α-cristobalite SiO2(101) surface with 4.9 single silanol groups per nm², band of the O-H stretch of OH bonded to Hf and Si (one mode per cell) at the reacting site after the step O-HfCl3* + NH3 → O-HfCl2(NH2)* + HCl (earlier: HfCl4 binds at O-H and loses Cl as HCl), simulation cell of 1.6 nm²; DFT-PBEsol (remark: such values missed their lab check in r2SCAN+rVV10; the product may have lower forms); ω_harm: 3515 cm⁻¹
melt-quenched amorphous InGaZnO4 (quench rate 3 K/ps), Zn atom (bonded to 5 O; 3.84 Å from the defect) at an O vacancy holding one H (charge +1; as H on metal; the missing O was bonded to 1 In, 1 Ga and 2 Zn; nearest metals Zn at 1.7 Å, Zn at 1.8 Å, Ga at 2.1 Å, In at 3.0 Å and Zn at 3.2 Å); LAK on r2SCAN geometries (remark: such values missed their lab check; a learned potential made the glass; includes a lasting rearrangement of the glass); zinc-67 quadrupolar coupling C_Q: 12.5 MHz